DFT results

Task: estimate the DFT-HSE06 result for the NaRhS2 (11-20) surface (#164) (5.4 Å thick film).
Answer: electron affinity 4.80 eV

Task: estimate the HISS result for a (010) thin film of ordered GaP0.5As0.5 (film thickness ca. 14 Å, Miller–Bravais indices {11-20} in the underlying hexagonal lattice).
Answer: calculated band gap 1.34 eV

Q: What does rVV10 give for a two-dimensional crystal of ordered HfSe1.25Te0.75 (#6) (1-layer slab)?
A: The density of states within about 0.2 eV of the Fermi level is 0.140 states/eV per atom.

Task: estimate the MS-PBEl result for the CaCu2Al (11-20) surface (#160) (10.4 Å thick film).
Answer: density of states within about 0.2 eV of the Fermi level 0.524 states/eV per atom

Task: estimate the DFT-r2SCAN result for a neutral Cl vacancy (next to 1 Mn) in Cs2CuMnCl6 (I4/mmm) (30-atom cell).
Answer: mean outward shift of the defect site's first shell of neighbours 0.194 Å and largest shift of a host atom 0.241 Å

Q: What does PBEsol+DMFT give for vanadium at the scandium position in NiAs-type scandium monotelluride (1-in-24 replacement)?
A: The largest lasting moment of a d shell in the paramagnet is 3.582 μB and the largest instantaneous moment of a d shell is 3.714 μB.

Task: estimate the DFT-r2SCAN result for the point defect Ir_Nb in monoclinic wolframite scandium niobate (1-in-4 replacement).
Answer: net spin moment of the cell 2 μB and largest spin moment on one atom 0.934 μB

Q: What does SOGGA give for the FeIr2Pd (11-20) surface (#160) (8.1 Å thick film)?
A: The net magnetic moment is 0.65 μB per atom.

Task: estimate the r2SCAN+rVV10 result for the point defect In_Nb in Sr2NbO4 (#139) (1-in-5 replacement).
Answer: substitution energy 1.88 eV

Q: What does DFT-PBEsol give for the neutral point defect Va_Au in NbAuAl (#194) (pure-element reservoirs, 36-atom supercell)?
A: The formation energy is 2.42 eV.

Q: What does DFT-HSE06 give for the (100) surface of Sr2ZnPAs (Cmc21) (4.2 Å film)?
A: The calculated smallest direct gap is 0.855 eV.

Task: estimate the DFT-r2SCAN result for ZrCu2Ga (Fm-3m).
Answer: formation energy -0.33 eV per atom

Q: What does HSE06+D3 give for a sheet of InGaSTe (R3m) (2 layers)?
A: The mean electron effective mass is 0.19 electron masses.

Task: estimate the DFT-HSE06 result for the (110) surface of Y2PtAg (P4/mmm) (9.9 Å film) (remark: doubtful).
Answer: density of states within about 0.2 eV of the Fermi level 0.603 states/eV per atom

Q: What does r2SCAN+rVV10 give for TaRu2In (#123)?
A: The formation energy is -0.42 eV per atom.

Task: estimate the r2SCAN+D3(BJ) result for Hf4Ta4TeSe3 (#107).
Answer: volume 20.7 Å³ per atom

Q: What does DFT-HSE06 give for the LaCu2GaGe (100) surface (#129) (4.2 Å thick film)?
A: The work function is 3.90 eV.

Task: estimate the WC result for the (10-10) surface of Cu3Al (P63/mmc) (8.9 Å film) (remark: doubtful: it includes the strain energy of another functional's geometry).
Answer: surface energy 1.54 J/m²

Task: estimate the DFT-r2SCAN result for the neutral point defect Va_Pt (site 1 of 3) in Mg4YPt5 (#123) (40-site supercell).
Answer: mean outward shift of the defect site's first shell of neighbours 0.010 Å and largest shift of a host atom 0.033 Å

Task: estimate the DFT-r2SCAN result for the neutral point defect Va_Ni in Ba2PtNi (#160) (28-site supercell).
Answer: density of states within about 0.4 eV of the Fermi level 0.733 states/eV per atom, spin polarisation near the Fermi level 0.23 %, net spin moment of the cell 0.876 μB and largest spin moment on one atom 0.211 μB

Q: What does TPSS give for Hf2TiVO8 (#44)?
A: The calculated band gap is 0.00 eV.

Task: estimate the DFT-HSE06 result for Ba3UAgS6 (#167).
Answer: largest spin moment on one atom 1.113 μB

Q: What does HSE12s give for the (100) surface of MnAg3S4 (I-42m) (5.6 Å film)?
A: The calculated band gap is 0.41 eV.

Q: What does HSE12 give for the (001) surface of BaSn2O3 (Imma) (10.3 Å film)?
A: The calculated smallest direct gap is 2.297 eV.